Calculated properties

Q: What does r2SCAN+rVV10 give for GaTa4Te6Se2 (Imm2) (remark: the magnetic order is undecided)?
A: The largest atomic moment is 0.18 μB, the magnetisation is 0.03 T and the lead of parallel spins over the best other order is 0.0 meV per magnetic atom.